First-principles data

| compound | space group | functional | calculated widest DOS gap near the Fermi level E_F [eV] | calculated energy gap between occupied and unoccupied states [eV] |
|---|---|---|---|---|
| Ga4Al3N7 | Cm | HSE | 3.967 | 3.967 |